[TM] Mo2NaRb3O8 [#164], Mo-site Ta (Ta_Mo), 1 out of 6: total magnetization of the cell = 1 μB, maximum atom-resolved spin moment = 0.335 μB
[SOGGA] TaLaBa2O6 [#148], Ta-site Y (Y_Ta), 1 out of 4: total magnetization of the cell = 1.998 μB, maximum atom-resolved spin moment = 0.202 μB
[rev-vdW-DF2] Sn3S2Se4 [#164], S-site As (As_S), 1 out of 8 (remark: doubtful: the moment doesn't fit the electron count, so bands are partly filled on this k-mesh): total magnetization of the cell = 0.557 μB, maximum atom-resolved spin moment = 0.077 μB
[PBEsol] calcium pyrotantalate [#12], Ta-site Hf (Hf_Ta), 1 out of 6: total magnetization of the cell = 0.990 μB, maximum atom-resolved spin moment = 0.246 μB